DFT (r2SCAN) run on rhombohedral magnesium metagermanate [R32] finished: formation energy = -2.34 eV/atom [measured: MgGeO3 (phase not stated): formation enthalpy = -1208.3 kJ/mol, or -2.5046 eV/atom (298 K)]
hybrid DFT (HSE06) run on tetragonal CaMn2Sn2 [I4/mmm] finished: formation energy = -0.33 eV/atom
DFT (r2SCAN) run on orthorhombic CaSSeSn [Pmm2] finished: formation energy = -1.38 eV/atom
hybrid DFT (HSE06) run on trigonal AlGa4P6Tl [P3m1] finished: formation energy = -0.41 eV/atom